{"formula": "a-InGaZnO₄ cooled at a rate of 3 × 10¹² K/s", "case": "O atom (bonded to 1 In, 1 Ga and 2 Zn; 3.04 Å from the defect) at an O vacancy (charge 0; the missing O was bonded to 1 Ga and 2 Zn; nearest metals Ga at 1.4 Å, Zn at 1.8 Å, Zn at 1.9 Å, Ga at 2.9 Å and Ga at 3.0 Å)", "xc": "LAK on r²SCAN geometries", "remark": "such values missed their lab check; a learned potential made the glass", "¹⁷O quadrupole coupling C_Q (eQV_zz/h) [MHz]": -0.70}
{"formula": "beta-Si3N4", "sg": "P63/m", "case": "C on Si's site next to O on N's site, charge -2, spin 1/2, on the N site with 3 Si at a mean 1.74 Å, about C1 symmetry, nucleus: Si with 4 N at 1.72 to 1.77 Å, 3.04 Å from the atom with the most spin", "xc": "r²SCAN on HSE06 geometries", "remark": "the isotropic part lacks core polarization", "A_iso(²⁹Si) [MHz]": -21.4, "²⁹Si dipolar hyperfine coupling T (A∥ = a_iso + 2T) [MHz]": -2.84}
{"formula": "ScCu₂Si₂", "sg": "I4/mmm", "case": "r2SCAN-relaxed structure", "xc": "PBEsol + Boltzmann transport with a constant mean free path", "remark": "the same calculation in r2SCAN missed its lab check", "ordinary low-field Hall coefficient R_H for B ∥ a at 295 K (negative for electrons) [×10⁻¹⁰ m³/C]": 1.84, "low-field ordinary Hall coefficient R_H at 295 K for B ∥ c [×10⁻¹⁰ m³/C]": 1.24, "ordinary Hall coefficient R_0 in the weak-field limit at 295 K, averaged over directions (negative for electron-like carriers) [×10⁻¹⁰ m³/C]": 1.64}
{"formula": "adsorbate-free Ru (0001) facet", "case": "C atom (in C4H10NSi; bonded to 2 H and C, and to 2 Ru of the surface) of reacted SiH3(NEt2) (split into C4H10NSi (on Ru) and 3 × H (on Ru)), adsorbed at an areal density of 0.99/nm²", "xc": "PBEsol ΔSCF on r²SCAN+rVV10 geometries", "remark": "not checked against measurements; other products may be lower", "core-level C 1s binding-energy shift (relative to C bonded to 3 H and C in gaseous SiH3(NEt2), after adding the adsorbate-free surface's work function) [eV]": -1.19}
{"formula": "a-Al₂O₃ with an OH site density of 7.2 sites/nm²", "case": "SiHCl3 adsorbed, simulation cell cross-section 1.11 nm²", "xc": "ωB97M-V//r²SCAN+rVV10", "remark": "not checked against measurements; includes a surface proton's move; one patch of a glass that a learned potential made; the slab has a lower form", "energy change on adsorption of the intact molecule (negative if bound) [eV]": -1.08}
{"formula": "amorphous 3:1:2 indium-gallium-zinc oxide", "case": "O atom (neighbours In at 2.14 Å (which has 6 O), In at 2.15 Å (5 O), In at 2.20 Å (5 O), In at 2.53 Å (5 O); 2.52 Å from the defect) at an O vacancy (charge +1; the missing O was bonded to 3 In; nearest metals In at 2.0 Å, In at 2.0 Å, In at 2.2 Å, Ga at 3.5 Å and Zn at 3.7 Å)", "xc": "HSE06 on r²SCAN geometries", "remark": "not checked against measurements; a learned potential made the glass; this form is never the stable one in HSE06", "isotropic ¹⁷O hyperfine constant a_iso [MHz]": -81.6, "¹⁷O hyperfine coupling A_xx (smallest-magnitude principal value) [MHz]": -72.8, "¹⁷O hyperfine coupling A_yy (intermediate-magnitude principal value) [MHz]": -74.5, "¹⁷O hyperfine tensor eigenvalue of greatest magnitude [MHz]": -97.5}
{"formula": "tetragonal PbTiO₃(001) film (space group P4mm) between two short-circuited SrO-terminated SrRuO₃(001) electrodes", "case": "17 cation planes thick, ending in TiO2, cubic perovskite SrRuO3 strained to fit the film, abrupt single-domain model, with Hf in place of all the outermost cations at its top interface, polarized toward the top interface, planes counted from the interface that the polarization points away from", "xc": "r²SCAN+rVV10", "remark": "not checked against measurements", "local cation–anion polar displacement normal to the interface at cation plane 7 [Å]": 0.22, "local cation–anion polar displacement normal to the interface at cation plane 8 [Å]": 0.26, "local cation–anion polar displacement normal to the interface at cation plane 9 [Å]": 0.22, "local cation–anion polar displacement normal to the interface at cation plane 10 [Å]": 0.26, "local cation–anion polar displacement normal to the interface at cation plane 11 [Å]": 0.22, "local cation–anion polar displacement normal to the interface at cation plane 12 [Å]": 0.26}
{"formula": "monoclinic hafnia", "sg": "P2₁/c", "case": "complex formed by substitutional silicon on the hafnium site and fluorine at an interstitial site, charge -1, atom: O with 1 Si at 1.60 Å and 2 Hf at 2.11 to 2.21 Å, 1.6 Å from the defect", "xc": "r2SCAN", "ground-state q_Bader(O) [e]": -1.50, "change in O Bader charge relative to the perfect crystal [e]": -0.21}